Simulation summary

crystal  space group  system  functional  result
MoSi2-type Hf2Cu  -  spin-orbit: if heavy  the Boltzmann equation for a metal (on r2SCAN's electron-phonon coupling, with PBEsol's spin-orbit correction)  intrinsic (phonon-limited) resistivity ρ at 300 K 35.65 μΩ cm; phonon-limited resistivity at 300 K along the most conductive direction (r2SCAN, with any spin-orbit correction) 30.73 μΩ cm; resistivity anisotropy ρ_max/ρ_min (r2SCAN, with any spin-orbit correction) 1.71; conduction-electron mean free path at 300 K calculated with r2SCAN plus any correction for spin-orbit interaction 6.8 nm; electron transport relaxation time τtr at 300 K (Drude model, r2SCAN, incl. any SOC correction) 12.9 fs; r2SCAN square-wire resistivity ρ (w = 8 nm, T = 300 K, any SOC correction included) 50.5 μΩ cm
full-Heusler Co2FeSi  -  -  phonons alone in PBEsol, with the spins held in order, at 300 K  intrinsic (phonon-limited) resistivity ρ at 300 K 7.02 μΩ cm; phonon-limited electron mean free path at 300 K 17.1 nm
ZrTi4C5  I4/m  spin-orbit: if heavy  phonons alone in r2SCAN, at 300 K  intrinsic (phonon-limited) resistivity ρ at 300 K 16.44 μΩ cm; conduction-electron mean free path at 300 K calculated with r2SCAN plus any correction for spin-orbit interaction 18.1 nm
Al2SbTe  P4/mmm  spin-orbit: if heavy  the Boltzmann equation for a metal (on r2SCAN's electron-phonon coupling, with PBEsol's spin-orbit correction)  intrinsic (phonon-limited) resistivity ρ at 300 K 12.03 μΩ cm; phonon-limited resistivity at 300 K along the most conductive direction (r2SCAN, with any spin-orbit correction) 11.44 μΩ cm; resistivity anisotropy ρ_max/ρ_min (r2SCAN, with any spin-orbit correction) 1.08; conduction-electron mean free path at 300 K calculated with r2SCAN plus any correction for spin-orbit interaction 14.4 nm; electron transport relaxation time τtr at 300 K (Drude model, r2SCAN, incl. any SOC correction) 11.1 fs; r2SCAN square-wire resistivity ρ (w = 8 nm, T = 300 K, any SOC correction included) 19.6 μΩ cm